DFT results

According to hybrid DFT (HSE06), the (100) face of tetragonal Ga2PdRhLa [P4/nmm] (4.3 Å film) has a vacuum work function of 2.67 eV.

At the rVV10 level, a two-dimensional crystal of monoclinic SnZr4Se10 [C2/m] (1 layer) shows a valence band maximum below the vacuum level of 5.84 eV.

At the HISS level, monoclinic Sn3InAl2Ir4 [Pm] shows an electronic density of states near the Fermi level (within about 0.4 eV) of 0.233 states/eV per atom and an energy of mixing ΔE_mix (reference states: Ir4In3Sn3 and Ir4Al3Sn3, both in space group P2/m) of -5.215 meV atom⁻¹.

At the DFT (r2SCAN) level, BaSb2 [I41/amd] shows an electronic density of states near the Fermi level (within about 0.4 eV) of 0.448 states/eV per atom.